nickelblödite (Na₂Ni(SO₄)₂·4H₂O) / r²SCAN+U / gap slope with pressure: 54.6 meV/GPa / theoretical gap slope with log volume: -2.17 eV / theoretical least direct gap slope with log volume: -2.72 eV / log moment slope with log volume: -0.01 / hydrostatic bulk modulus: 39.8 GPa
Ba₇Sc₇F₃₄ in C2/m / DFT (r2SCAN) / electron density of states mass: 11 m_e / effective density of conduction states at 300 K: 8.6e+20 per cm³ / distance to the next conduction band of its spin: 0.01 eV / distance to the conduction bottom of the other spin: 0.10 eV / hole mass: 45 m_e / hole density of states mass: 9.7 m_e